First-principles data

orthorhombic ordered LuZnAl<sub>2</sub>Si<sub>0.5</sub>Ge<sub>0.5</sub> (Amm2) by PET-OMat-S (machine-learned potential) → bulk elastic modulus 78 GPa
orthorhombic Ag<sub>2</sub>CuAl (Pmmm) by PET-OMAD-S (machine-learned potential) → bulk elastic modulus 116 GPa
rhombohedral CdAlPS (R3m) by PBEsol → bulk elastic modulus 74 GPa
monoclinic Cu<sub>2</sub>InScO<sub>4</sub> (P2/m) by PBEsol → bulk elastic modulus 139 GPa
trigonal ZrAg<sub>5</sub>O<sub>3</sub> (P31m) by AM05 → bulk elastic modulus 87 GPa
orthorhombic ScGaAl<sub>3</sub>As<sub>5</sub> (Imm2) by SevenNet-0 (machine-learned potential) → bulk elastic modulus 65 GPa
monoclinic strontium tetrasulfide (SrS<sub>4</sub>) (P2/m) by HSE06 (remark: doubtful: it relaxed to a cell whose proportions differ from the given one's by over 8%) → bulk elastic modulus 17 GPa
tetragonal CaAgGa<sub>2</sub>Ge (I4mm) by MACE-MPA-0 (machine-learned potential) → bulk elastic modulus 53 GPa
orthorhombic CaPtO<sub>3</sub> (Cmcm) by PET-OMAD-S (machine-learned potential) → bulk elastic modulus 158 GPa
tetragonal TiNbMoZn (P4mm) by PET-OMat-S (machine-learned potential) → bulk elastic modulus 142 GPa
tetragonal LiMg<sub>2</sub>NS (P4/mmm) by PBEsol → bulk elastic modulus 87 GPa
trigonal AcScWO<sub>6</sub> (P312) by PBEsol → bulk elastic modulus 130 GPa